Simulation summary

We ran ωB97X-D3(BJ) on an intermediate of the gas-phase reaction Hf(N(CH3)2)4 + Si(NH2)4 → Hf(N(CH3)2)3(NH2) + Si(NH2)3(N(CH3)2) (singlet, with both the old and the new bonds; second reactant: a molecular model of an amino group; surface modeled: silicon nitride) and found that its r(Si–N) for the bond made in the reaction is 2.00 angstrom and its bond order (Mayer) of the Si–N bond formed on going from reactants to products is 0.70.
When an N atom (bonded to 2 C, and to Zn of the surface) of intact adsorbed pyridine on fluorinated hexagonal (wurtzite) ZnO(10-10) with a surface F density of 11.9 nm⁻² (coverage 0.75 × 10¹⁴ cm⁻²) is calculated with HSE06 ΔSCF on r2SCAN+rVV10 geometries (remark: not checked against measurements; the surface is metastable, as it has a lower form; a bond of the surface opens), the ΔBE(N 1s) relative to N bonded to 2 C in gaseous pyridine is 2.05 eV.
When an O atom (bonded to 1 Mg at 2.06 Å and 3 Zr at 2.10 to 2.30 Å; bonded to the added Mg; 4.4 Å into the monoclinic ZrO2(010) from the electrode's outer plane) at Mg on Zr's site (3.2 Å into the monoclinic ZrO2(010) from the electrode's outer plane) in a stack of monoclinic ZrO2(010) between TiN(001) electrodes with 5.5 more O per nm² is calculated with PBEsol ΔSCF on r2SCAN geometries (remark: atoms' shifts narrowly missed their lab check; one small model of the interface; includes a wider rearrangement of the stack; the oxide's binding energies are probably too high), the O 1s BE (vs. E_F, calibrated to one measured line) is 530.72 eV.
We ran DFT-PBEsol on orthorhombic Pca2₁ Hf0.5Zr0.5O2 ((101) film with ε_xx = ε_yy = 0% in the film plane, one Hf16Zr16O64 SQS supercell, all polar units switched together via the tetragonal phase) (remark: the same calculation in r2SCAN+rVV10 missed its lab check; real films switch at far lower fields) and found that its theoretical intrinsic coercivity from the steepest slope of the polarization-reversal path, forward is 14.6 MV/cm and its intrinsic coercive field for backward switching, from the steepest slope of the energy path is 14.6 MV/cm.
When Si3H8 adsorbed on Si-terminated IrSi(011) (axes b < a < c) precovered with 4.4 PF3 per nm² (A = 1.57 nm²) is calculated with r2SCAN+rVV10//rev-vdW-DF2 (remark: the same calculation in rev-vdW-DF2 missed its lab check on clean surfaces; an adsorbed state may be short-lived; it may split as it lands; it binds differently on the clean surface), the ΔE_ads relative to the clean surface (positive = weaker adsorption) is 0.27 eV.
When La incorporated on the Hf sublattice (La_Hf) in ordered Hf0.5Zr0.5O2 (Pc) (μ_tot(q = +2) = 3 μB, μ_tot(q = +1) = 2 μB) is calculated with DFT-r2SCAN (remark: the same atoms are lower as another defect; the spin is unsure; one charge would lose its carrier to a band; the host also self-traps holes; such energies were too low in their lab check), the vertical photoionisation energy for hole release from charge state +2 is 0.55 eV.
We ran r2SCAN+rVV10 on the band of the C-H stretch of CH bonded to two C and Ru (4 modes per cell) at the reacting site before the step C5H5* + H* → CpH (earlier: CpH dissociates at a bond to H) on clean Ru(0001) (simulation cell of 1.0 nm²) (remark: such values missed their lab check in r2SCAN+rVV10) and found that its intensity-weighted average harmonic wavenumber is 3169 cm⁻¹, its 0→1 transition wavenumber (Morse oscillator estimate) is 3039 cm⁻¹ and its vibrational wavenumber in the harmonic approximation with hydrogen exchanged for deuterium is 2343 cm⁻¹.
We ran r2SCAN with semicore states on an O atom (bonded to 2 In and 2 Zn at 1.96 to 2.23 Å) in a-In-Zn-O (cation ratio In:Zn = 1:1) (pristine, quenched model 7) (remark: such values missed their lab check; a learned potential made the glass) and found that its NQCC C_Q for ¹⁷O is 4.78 MHz.
We ran DFT (LDA) on Sc:ZrO2, tetragonal P42/nmc, 6.25% cation-site substitution with 1.56% compensating and 3.12% additional uncompensated O-site vacancies (σ = 0, single SQS configuration, Zr30Sc2O61) (remark: the same calculation in r2SCAN+rVV10 missed its lab check) and found that its energy relative to the polar orthorhombic Pca2_1 phase is -16.3 meV per formula unit.
We ran ωB97M-V/SMD//B3LYP-D4 on the cleavage of the Si–N bond of the silicon nitride cluster model Si(NH2)3-NH2 by H3PO4 in aqueous solution (1 extra explicit H2O, 1 M etchant, associative mechanism) (remark: this method missed its lab check; the change with temperature is unreliable; ωB97M-V's Si-N barriers are far below those from measured etch rates) and found that its Gibbs free energy of activation ΔG‡ at 80 °C for the greatest climb from the reactants or any previously reached minimum is 35.6 kJ/mol, its lg(k/s⁻¹) per bond from Eyring theory at 80 °C and c(etchant) = 1 mol/L is 7.6, its Gibbs free energy of activation ΔG‡ at 160 °C for the greatest climb from the reactants or any previously reached minimum is 32.6 kJ/mol and its lg(k/s⁻¹) per bond from Eyring theory at 160 °C and c(etchant) = 1 mol/L is 9.0.
We ran DFT-r2SCAN on Co on Mo's site in MoSi2 (I4/mmm) (rich limits set by the pure elements or spontaneous vacancies, ignoring other compounds) (remark: not checked against measurements; may not be converged with the cell's size) and found that its solution energy of Co under Mo-rich conditions, relative to bulk Co is 2.04 eV and its solution energy of Co under Si-rich conditions, relative to bulk Co is 0.63 eV.
We ran r2SCAN+rVV10 on one Ar atom in glassy La2Si2O7 (static, min.-energy site, 1 cell, d(center–nearest atom) = 2.51 Å in pristine glass, min. contact d(Ar···O) = 2.65 Å) (remark: a learned potential made the glass) and found that its Bader charge on Ar is -0.01 e, its maximum displacement magnitude among the glass matrix atoms is 0.26 angstrom and its glass deformation energy E_def is 0.24 eV.
We ran r2SCAN + T-matrix and Boltzmann transport on Ca on C's site in C (Fd-3m) (charge +2, 2 unpaired electrons, no free-carrier scattering, 1e20 defects/cm³) (remark: this method missed its lab check on dopants that give free carriers; leaves out scattering by the defect's spin or reorientation; rough, as its spin state depends on the k-points) and found that its mean phonon-defect scattering rate τ⁻¹ at a frequency of 4 THz is 63 ns⁻¹, its mean phonon-defect scattering rate τ⁻¹ at a frequency of 6 THz is 160 ns⁻¹, its mean phonon-defect scattering rate τ⁻¹ at a frequency of 8 THz is 34 ns⁻¹, its mean phonon-defect scattering rate τ⁻¹ at a frequency of 12 THz is 74 ns⁻¹, its mean phonon-defect scattering rate τ⁻¹ at a frequency of 16 THz is 170 ns⁻¹ and its mean phonon-defect scattering rate τ⁻¹ at a frequency of 24 THz is 150 ns⁻¹.
When a Zn atom (bonded to 4 O at 1.92 to 1.98 Å) (the lower in coupling of 2 such) in a-Ga-Zn-O (cation ratio Ga:Zn = 1:2) (pristine, quenched model 6) is calculated with r2SCAN with semicore states (remark: such values missed their lab check; a learned potential made the glass), the QCC C_Q for Zn-67 is 7.7 MHz.
When the band of the wag of NH2 bonded to Hf and N (mixed with the N-N stretch of NH2 bonded to Hf and N; one mode per cell) at the reacting site after the step N-HfCl3* + N2H4 → N-HfCl2(NHNH2)* + HCl (earlier: HfCl4 binds at N-H and loses Cl as HCl) on β-Si3N4(0001) with 6.0 NH2/nm² and 6.0 NH/nm² (simulation cell of 1.5 nm²) is calculated with DFT-PBEsol (remark: such values missed their lab check in r2SCAN+rVV10; the product may have lower forms), the harmonic vibrational wavenumber ν̃ is 861 cm⁻¹.
When a Ga atom (with a share of the trapped electrons; neighbours O at 1.92, 1.92 and 1.92 Å; H at 1.83 Å; nearest metal Ga at 2.45 Å; 1.28 Å from the defect) at an O vacancy holding one H (charge -1; as H on metal; the missing O was bonded to 1 In and 2 Ga; nearest metals Ga at 1.3 Å, Ga at 1.8 Å, In at 2.4 Å, Ga at 3.1 Å and Ga at 3.6 Å) in a-In-Ga-O (cation ratio In:Ga = 1:5) is calculated with DFT-r2SCAN (remark: not checked against measurements; a learned potential made the glass; the structure isn't a minimum in HSE06; it may ionize in a larger cell; metals trap two of the electrons, and in HSE06 such forms are almost never as stable as charge +1; without the cell's charged background, about 0.2 eV higher per unit of positive charge; with the core hole its sign may differ), the initial-state gallium 1s core-electron binding energy minus its mean value in the film without defects is -0.76 eV and the initial-state contribution to the Ga 1s binding energy shift, referenced to the same atom with no defect present is -0.27 eV.
When CHOH(ads) on Rh(111) with an initial EtCp coverage of 1.9 per nm² (A = 1.57 nm²) is calculated with rev-vdW-DF2, the net charge of the adsorbed species by Bader analysis is -0.18 e, the adsorption-induced work function change is 0.14 eV and the highest-frequency harmonic mode of the adsorbate is 3259 cm⁻¹.
When the reaction O-ZnMe* + H → O-Zn(CH2)* + H2 (hydrogen abstraction by a radical; following O-H* + ZnMe2 → O-ZnMe* + CH4; the grafted Zn is bonded to one O of the surface) on α-cristobalite SiO2(101) with single silanols (one OH per surface Si) at 4.9 per nm² (surface supercell of 1.63 nm²) is calculated with ωB97M-V//r2SCAN+rVV10 with a CCSD(T) cluster correction (remark: not checked against measurements), the adsorption energy prior to reaction, negative for binding is 0.01 eV, the energy of the separated products relative to the separated reactants is -0.05 eV, the E(adsorbed products) − E(separated reactants), before desorption is -0.15 eV and the product desorption energy is 0.10 eV.
When SiH2I2 on Si-terminated TaSi2(10-12) with 15.7 F atoms per nm² preadsorbed (A = 1.53 nm²) is calculated with rev-vdW-DF2 (remark: this method missed its lab check on clean surfaces; the surface itself rearranges; it may split as it lands; an adsorbed state may be short-lived; the layer has a lower arrangement that the search missed; the search may have missed a lower arrangement of the layer; may include a further rebuilding of the surface; it binds differently on the clean surface), the ΔE_ads relative to the clean surface (positive = weaker adsorption) is 0.65 eV.
We ran PBEsol on r2SCAN geometries on vacancy-mediated migration of Sc in titanium silicon carbide (Ti3SiC2) (P63/mmc) (occupying the Si lattice site, associated with a missing Si atom) (remark: the same calculation in r2SCAN missed its lab check) and found that its E_a for diffusion at constant c_v is 1.03 eV.
When Zn on B's site in BN (F-43m) (charge +1, spin 1, about C3v symmetry, nucleus: B with 4 N at 1.52 to 1.57 Å, 1.52 Å from the atom with the most spin, mean of 3 alike) is calculated with DD-PBE0 on HSE06 geometries, the isotropic ¹¹B hyperfine coupling constant is -6.50 MHz, the axial part b of the boron-11 hyperfine tensor (where A∥ = a + 2b) is 0.52 MHz, the ¹¹B nuclear quadrupole coupling eQV_zz/h is -0.24 MHz and the Voronoi spin population of the atom is -0.005 electrons.
We ran r2SCAN ΔSCF on r2SCAN+rVV10 geometries on an N atom (in NH2; bonded to 2 H, and to Ti of the surface) of the adsorbed product of the step NH3 → NH2* + H* (NH3 dissociates at a bond to H) on clean TiN(100) surface (coverage 0.86 × 10¹⁴ cm⁻²) (remark: not checked against measurements; the program warned about the relaxation's electronic state; the product may have lower forms) and found that its work-function-corrected N 1s binding energy shift vs. N with 3 bonded H neighbours in NH3 vapour (Φ of the adsorbate-free surface added) is -5.43 eV, its N 1s binding-energy shift excluding final-state relaxation, with the pre-adsorption surface work function added (reference: N bonded to 3 H in gas-phase NH3) is -1.32 eV and its final-state (FS) term of the N 1s CLS (ref. N bound to 3 H in NH3 gas, adsorbate-free surface WF added) is -4.11 eV.
When Al diffusion along the Σ19 (116)[1-10] symmetric tilt grain boundary in bcc Mo is calculated with DFT-PBEsol (remark: the same calculation in r2SCAN missed its lab check; may depend on the cell's width; a lower path may exist), the E_m(Al_Mo–V_Mo) along [33-1] is 2.55 eV.
When the reaction Si-H + NH3 → Si-NH2 + H2 of one molecule with one Si-H bond in hydrogenated amorphous silicon, with 10% H (modelled as H12Si108) (at one 1.51 Å bond picked for a low product, with the attacked Si bonded to 1 H and 3 Si, and the leaving H to 1 Si) is calculated with transition-state theory on r2SCAN+rVV10 (remark: not checked against measurements; a learned potential made the glass; some cells of the glass have a lower form; may be several orders of magnitude too high; the highest of 2 saddles; no tunnelling or back reaction), the log10 of the reaction rate per bond in s⁻¹ at 25 °C, in equilibrium with the gas at 1 bar is -6.8.
When the Ba–Li complex (Ba_Hf–Li_i) in monoclinic hafnium oxide (charge 0, spin 1/2, about C1 symmetry, nucleus: Ba with 8 O at 2.37 to 3.21 Å, part of the defect, 4.41 Å from the atom with the most spin) is calculated with DFT-HSE06 (remark: this charge is never the stable one), the ¹³⁷Ba quadrupole coupling constant C_Q is -109 MHz, the quadrupolar asymmetry parameter η_Q is 0.86, the Voronoi spin population of the atom is 0.013 electrons, the N_s↑ − N_s↓ in the atom's PAW sphere is 0.001 electrons, the site-projected net spin of p character (PAW sphere) is 0.009 electrons and the atomic d spin population ρ_d (PAW sphere) is 0.004 electrons.
When the etch step SOCl2(g) → Cl (on 1 Ni) + SOCl (on 2 Ni and 1 O), with the surface's Ni-O parted (SOCl2 breaking its S-Cl bond) on clean NiO(100) surface (cell area 1.38 nm²) is calculated with RPBE//r2SCAN+rVV10 (remark: not checked against measurements; no Hubbard U; the path starts from an adduct; the saddle covers only a later part of the step; the saddle covers only part of the step; the saddle may be that of another motion), the energy barrier for the back reaction is 0.10 eV.
When Os incorporated on the Al sublattice (Os_Al) in corundum (alumina) (charge +2, spin 3/2, about C3 symmetry, nucleus: Al with 6 O at 1.80 to 2.07 Å, 2.9 Å from the atom with the most spin, mean of 3 alike) is calculated with PBEsol on HSE06 geometries, the ²⁷Al C_Q is -3.47 MHz and the Voronoi spin population of the atom is 0.006 electrons.
When Os incorporated on the Al sublattice (Os_Al) in 2H-aluminum nitride (charge 0, spin 1/2, about Cs symmetry, nucleus: Al with 4 N at 1.89 to 1.92 Å, 3.3 Å from the atom with the most spin, mean of 2 alike) is calculated with r2SCAN on HSE06 geometries (remark: the isotropic part lacks core polarization), the ²⁷Al isotropic hyperfine coupling constant is 6.80 MHz and the axial part b of the aluminum-27 hyperfine interaction (A∥ = A_iso + 2b) is 0.62 MHz.
When the (100) surface of TaN (Fm-3m) (15.4 Å slab, with a stepped cut in a cell of 3.11 × 6.22 Å, on one of the slab's two faces, for the Ta atom 0.28 Å below the outermost atom) is calculated with DFT-r2SCAN (remark: in r2SCAN the structure is unstable, or nearly so, even before it's strained; may depend on the slab's thickness; r2SCAN probably overstates the clean faces' magnetism; the clean faces are a reconstruction, which may need heat to form; the slab has begun to turn into another phase), the Bader charge is 1.33 e and the minimum Ta-N distance is 2.225 angstrom.
When a Zn atom (bonded to 4 O at 1.87 to 2.11 Å) in amorphous indium gallium zinc oxide with an atomic ratio of In:Ga:Zn = 1:4:1 (pristine, quenched model 5) is calculated with r2SCAN with semicore states (remark: such values missed their lab check; a learned potential made the glass), the QCC C_Q for Zn-67 is -32.0 MHz.
When intact adsorbed ClF3 on clean monoclinic ZrO2(-111) surface (coverage 0.75 × 10¹⁴ cm⁻²) is calculated with r2SCAN on r2SCAN+rVV10 geometries (remark: at best metastable, as a reacted form is lower), the ΔE_vac (adsorbate-covered minus adsorbate-free surface) is 0.64 eV.
When Mg incorporated on the Ga sublattice (Mg_Ga) in alpha-gallium oxide (R-3c) (charge state +1, free-carrier scattering neglected, defect concentration 1 × 10²⁰ cm⁻³, directionally averaged) is calculated with PBEsol (partly with r2SCAN force constants) + T-matrix and Boltzmann transport (remark: the same calculation in r2SCAN missed its lab check on dopants that give free carriers), the κ_lat at room temperature with the defects modeled as pure mass disorder is 14.9 W/m·K.